Calculated properties

| Crystal | Symmetry | Functional | Orbital-resolved DOS at E_F for Ca 3d (eV⁻¹ per Ca atom) | Orbital-resolved DOS at E_F for Y 4d (eV⁻¹ per Y atom) | Orbital-resolved DOS at E_F for Zn 3d (eV⁻¹ per Zn atom) |
|---|---|---|---|---|---|
| Ca2YZn | P4mm | r²SCAN | 0.45 | 0.86 | 0.010 |